According to harmonic transition-state theory on r2SCAN+rVV10//rev-vdW-DF2, adsorbed Si2H6 → adsorbed SiH3SiH2 + adsorbed H on Rh(111) bearing 2.5 Me-amd ligands per nm² (1.57 nm² cell, Me-amd: N,N'-dimethylacetamidinate) (remark: the same calculation in rev-vdW-DF2 missed its lab check on clean surfaces' barriers; an adsorbate has partly split; the saddle has no imaginary mode on a rigid slab; the saddle is mainly another motion than the bond's breaking; the slab's lower magnetic state isn't used; further bonds break past the saddle) has a log10 of the reverse rate coefficient in s⁻¹ per surface site at 300 °C, for unit coverages of the reacting species of -33.0.
According to harmonic transition-state theory on optB88-vdW//rev-vdW-DF2, the reaction Ni(dmap)2* → Ni(CH3N(CH3)CH2C(CH3)O)(dmap)* + H* on Al/Ni-terminated NiAl(110) precovered with 4.9 Al(CH3) per nm² (1.64 nm² cell, dmap: 1-dimethylamino-2-propoxide) (remark: the same calculation in rev-vdW-DF2 missed its lab check on clean surfaces' barriers; close to its periodic image, so may depend on the cell's size; the barrier may be too high, as the path starts above the reactants' lowest state) has a log10 of the reverse rate coefficient in s⁻¹ per surface site at 300 °C, for unit coverages of the reacting species of 9.6.
At the harmonic transition-state theory on rev-vdW-DF2 level, the reaction HCOOH* → COOH* + H* on Ru(10-15) precovered with 2.2 TMM per nm² (1.35 nm² cell, tmm: trimethylenemethane) (remark: this method missed its lab check on clean surfaces' barriers; the layer rearranges into a lower form than its reference; the layer has a lower arrangement that the search missed; the barrier may be too high, as the path starts above the reactants' lowest state; counts from the reactant's rearranged layer; the top may be too high, as its layer is in a higher form than the reactant's; the search may have missed a lower arrangement of the layer) shows a log10 of the reverse rate coefficient in s⁻¹ per surface site at 300 °C, for unit coverages of the reacting species of 3.2.
At the harmonic transition-state theory on rev-vdW-DF2 level, the reaction Hf(CH3O)(MeCp)2N* → Hf(MeCp)2N* + CH3O* on Hf/N-terminated HfN(100) (remark: this method missed its lab check on barriers; an adsorbate's ring lies on the surface, and has nearly left its metal) shows a log10 of the reverse rate coefficient in s⁻¹ per surface site at 300 °C, for unit coverages of the reacting species of 0.9.